Simulation summary

[PBEsol on HSE06 geometries] wurtzite gallium(III) nitride, pair made of a phosphorus-on-nitrogen substitution and an iron-on-gallium substitution, charge -1, spin 2, about Cs symmetry, nucleus: Ga with 4 N at 1.95 Å, 4.74 Å from the atom with the most spin (remark: the isotropic part lacks core polarization): isotropic ⁶⁹Ga hyperfine coupling a = 19.4 MHz, axial ⁶⁹Ga hyperfine coupling b (A∥ = a + 2b) = 0.96 MHz
[PBEsol on HSE06 geometries] zinc-blende gallium(III) arsenide, titanium-on-gallium substitution, charge 0, spin 1/2, about D2d symmetry, nucleus: Ga with 4 As at 2.45 to 2.46 Å, 4.04 Å from the atom with the most spin, mean of 8 alike (remark: a mean over unlike nuclei or directions; another electronic state than HSE06's; the isotropic part lacks core polarization): isotropic ⁶⁹Ga hyperfine coupling a = 59.3 MHz, axial ⁶⁹Ga hyperfine coupling b (A∥ = a + 2b) = 0.74 MHz
[DFT-HSE06] monoclinic gallium(III) oxide, pair made of a hafnium-on-gallium substitution and an iron-on-gallium substitution, charge +1, spin 5/2, on the Ga site with 6 O at a mean 2.00 Å and the Ga site with 6 O at a mean 2.00 Å, about C1 symmetry, nucleus: Ga with 4 O at 1.83 to 1.86 Å, 3.29 Å from the atom with the most spin (remark: the isotropic part lacks core polarization): isotropic ⁶⁹Ga hyperfine coupling a = 5.35 MHz, axial ⁶⁹Ga hyperfine coupling b (A∥ = a + 2b) = 0.83 MHz
[DFT-HSE06] IGZO (InGaZnO4) [P2/m, no. 10], pair made of a missing zinc atom and a tungsten-on-indium substitution, Ga and Zn ordered in rows, charge 0, spin 1/2, on the In site with 6 O at a mean 2.19 Å, about C1 symmetry, nucleus: Ga with 5 O at 1.86 to 2.04 Å, 3.15 Å from the atom with the most spin (remark: sensitive to the k-mesh; the isotropic part lacks core polarization): isotropic ⁶⁹Ga hyperfine coupling a = 165 MHz, axial ⁶⁹Ga hyperfine coupling b (A∥ = a + 2b) = 2.60 MHz
[DFT-HSE06] cubic gallium(III) phosphide, pair made of a sulfur-on-phosphorus substitution and a nitrogen-on-phosphorus substitution, charge 0, spin 1/2, about Cs symmetry, nucleus: Ga with 1 N at 2.03 Å and 3 P at 2.37 to 2.40 Å, 3.33 Å from the atom with the most spin (remark: this charge is never the stable one; the isotropic part lacks core polarization): isotropic ⁶⁹Ga hyperfine coupling a = 330 MHz, axial ⁶⁹Ga hyperfine coupling b (A∥ = a + 2b) = 8.26 MHz
[DD-PBE0 on HSE06 geometries] alpha-aluminum oxide [R-3c, no. 167], pair made of a zirconium-on-aluminum substitution and a gallium-on-aluminum substitution, charge 0, spin 1/2, about C1 symmetry, nucleus: Ga with 6 O at 1.89 to 2.08 Å, part of the defect, 2.85 Å from the atom with the most spin (remark: this charge is never the stable one; the isotropic part lacks core polarization): isotropic ⁶⁹Ga hyperfine coupling a = -8.66 MHz, axial ⁶⁹Ga hyperfine coupling b (A∥ = a + 2b) = 0.84 MHz